Calculated properties

GGA-PBEsol run on Y2ScInN4 [C2/m] finished: elastic Debye temperature θD = 585.5 K
PBEsol+SOC run on TaAg₂Cu [P4/mmm] finished: density of states within about 0.2 eV of the Fermi energy = 0.557 states/eV per atom, mean magnitude of the group velocity on the Fermi surface = 5.170 10⁵ m/s
MACE-MPA-0 (machine-learned potential) run on NbPt₈ [I4/mmm] finished: stiffness matrix element C44 = 99.17 GPa, ν (Hill average) = 0.364, polycrystalline longitudinal sound velocity = 4.334 km s⁻¹, transverse acoustic velocity vT in polycrystalline form = 2.003 km s⁻¹, elastic Debye temperature θD = 267.7 K
PBEsol+U+D3(BJ) run on NpTeO₅, isolated sheet finished: net magnetic moment μ = 0.1 μB/atom